First-principles data

ScCu2Si2 [I4/mmm], (103) surface, ending in Cu over Si
functional: DFT-r2SCAN
tensile surface stress averaged over directions: 1.2 N/m

monoclinic Ga2O3, Ti-N pair (Ti_Ga–N_O)
functional: DFT-HSE06
remark: at or just beyond a band edge in HSE06
transition level above valence band (0/-1): 4.20 eV
transition level below conduction band (0/-1): -0.02 eV

BaCu2O2 [I4_1/amd, #141], Ba_Cu–Cu_Ba double antisite, charge: 0
functional: DFT-r2SCAN
remark: ends as another defect, in which an exchanged atom lies far from the site that it was given
energy to exchange two nearby atoms: 1.88 eV

Gd2CoGe2 [C2/m, #12], (001) surface, top layer Gd, then Ge
functional: DFT-r2SCAN
surface energy: 1.19 J/m2

Cs2Al2O(PO4)2 [P-1, #2], (001) surface, top layer O, then Cs, from the bulk band edges
functional: DFT-HSE06
ionization potential: 7.58 eV

Li4P2S6 [P-3m1, #164], P vacancy, Wyckoff 2d, x = 1/3, y = 2/3, z = 0.82, chemical potentials most favourable to this defect
functional: r²SCAN with HSE06 band edges
remark: further charges may be stable
formation energy with Fermi level at valence band top (charge +3): 0.49 eV
formation energy with Fermi level at valence band top (charge +2): 0.25 eV
formation energy with Fermi level at valence band top (charge +1): -0.21 eV
formation energy with Fermi level at valence band top (charge 0): 2.04 eV
formation energy with Fermi level at valence band top (charge -1): 4.20 eV

NaInSnS4 [I-4], In on Na's site
functional: r²SCAN+rVV10 with HSE06 band edges
remark: further charges may be stable
zero phonon line (electron capture at charge +2): 1.59 eV
relaxation energy (electron capture at charge +2): 0.54 eV
mean phonon energy (electron capture at charge +2): 23 meV
classical barrier to nonradiative capture (electron capture at charge +2): 0.50 eV
emission peak if radiative (electron capture at charge +2): 1.05 eV
emission width at 300 K (electron capture at charge +2): 0.41 eV

DyPS4 [I41/acd], Ni on Dy's site, site 8a at 0 0.25 0.38, in the growth that favours it most
functional: r²SCAN with HSE06 band edges
formation energy with Fermi level at valence band top (charge +3): 1.05 eV
formation energy with Fermi level at valence band top (charge +2): 0.79 eV
formation energy with Fermi level at valence band top (charge +1): 1.13 eV
formation energy with Fermi level at valence band top (charge 0): 1.59 eV
formation energy with Fermi level at valence band top (charge -1): 2.78 eV
formation energy with Fermi level at valence band top (charge -2): 4.98 eV

Zr8CN2 [C2/m, #12]
functional: DFT-r2SCAN
nearest neighbours (Zr–N): 2.20 Å
nearest neighbours (Zr–C): 2.26 Å

Mg2ZnSe2S [Cmc2_1, #36], Se vacancy
functional: r²SCAN with HSE06 band edges
zero phonon line (hole capture at charge 0): 1.80 eV
relaxation energy (hole capture at charge 0): 1.23 eV
mean phonon energy (hole capture at charge 0): 21 meV
lower bound on the Huang Rhys factor (hole capture at charge 0): 59.6
classical barrier to nonradiative capture (hole capture at charge 0): 0.07 eV

Sr2ZnSbP [P2_1/m, #11], La dopant on a Sr site, reduced coordinates (0.23, 0.25, 0.97), position 2e
functional: r²SCAN+rVV10 with HSE06 band edges
transition level above valence band (+1/0): 0.80 eV
transition level below conduction band (+1/0): 0.19 eV

Sr2ZnRuO6 [C2/m], (20-1) surface, ending in half a plane of Zn over SrO2
functional: DFT-r2SCAN
tensile surface stress averaged over directions: -0.5 N/m

Cd2B2O5 [P-1, #2], Cd self-interstitial
functional: r²SCAN with HSE06 band edges
remark: further charges may be stable
transition level above valence band (+2/0): 3.20 eV
transition level below conduction band (+2/0): 1.15 eV

LaBiCu2O2Se2 [P4mm], F on O's site
functional: DD-RSH-CAM
transition level above valence band (+1/0): 1.30 eV
transition level below conduction band (+1/0): 0.00 eV

Mo2RuB2 [Pnnm, #58], (010) surface, top layer B, then Ru
functional: DFT-r2SCAN
surface energy: 2.88 J/m2

Ag2GeO3 [P2_12_12_1, #19], O self-interstitial, reservoirs: phases into which the host would decompose
functional: r²SCAN with HSE06 band edges
formation energy with Fermi level at valence band top (charge -1): 2.18 eV
formation energy with Fermi level at valence band top (charge -2): 3.99 eV

Ga2SiSe [I-42d, #122], Ni dopant on a Ga site, Δμ at the growth limit of lowest defect ΔH_f
functional: r²SCAN with HSE06 band edges
remark: further charges may be stable
formation energy with Fermi level in mid gap: 2.34 eV

C49 HfSi2, single chromium impurity atom
functional: DFT-r2SCAN
remark: it replaces Hf
heat of solution at saturation: 1.56 eV
change of volume: -4.8 Å³ per solute atom
solute moment: 2.8 μB

CdZn4Se5 [I-4m2, #119], Li dopant on a Zn site, reduced coordinates (0, 0, 0.39), position 4e
functional: r²SCAN with HSE06 band edges
transition level above valence band (0/-1): 0.08 eV
transition level below conduction band (0/-1): 2.03 eV

Sc2Se2S [C2/m, #12], Se vacancy
functional: DD-RSH-CAM
remark: further charges may be stable
transition level above valence band (+2/+1): 1.75 eV
transition level below conduction band (+2/+1): 0.05 eV
transition level above valence band (+1/0): 1.79 eV
transition level below conduction band (+1/0): 0.01 eV

Hg4CdTe5 [P3m1, #156], (10-11) surface, top layer Hg, then Hg, Te, Te, Hg, Hg, Te, Te, Hg and Cd
functional: r²SCAN+rVV10
work function: 4.19 eV

wurtzite AlN [P63mc], interstitial Ni
functional: DD-RSH-CAM
zero phonon line (hole capture at charge +1): 3.31 eV
relaxation energy (hole capture at charge +1): 1.09 eV
mean phonon energy (hole capture at charge +1): 79 meV
lower bound on the Huang Rhys factor (hole capture at charge +1): 13.7
classical barrier to nonradiative capture (hole capture at charge +1): 1.14 eV
emission peak if radiative (hole capture at charge +1): 2.23 eV

K2Zn2Si8O19 [C2, #5], (20-1) surface, top layer O, then Zn and O
functional: DFT-r2SCAN
outer atoms move out from slab middle (O): -0.27 Å

YbCuSi [P6_3/mmc, #194], (10-10) surface, top layer half a plane of Yb, then CuSi
functional: DFT-r2SCAN
tensile surface stress averaged over directions: -0.5 N/m